DFT results

PBEsol predicts that a Te_Br center in a sheet of NiBr2 (1 in every 24 substituted) (remark: doubtful) has an E_vac − EF of 5.20 eV.
WC predicts that InAlSb2 (P3m1) has a theoretical width of the largest electronic gap close to EF of 0.280 eV and a theoretical energy gap between occupied and unoccupied states of 0.280 eV.
PBEsol predicts that the (11-20) surface of MgHgSe2 (R3m) (10.7 Å film) has a valence band maximum below the vacuum level of 5.71 eV.
PET-OMat-S (machine-learned potential) gives the (100) surface plane of PtPdGeSi (Pmn2_1, orthorhombic) (slab thickness = 5.3 Å) a surface formation energy of 1.14 J m-2.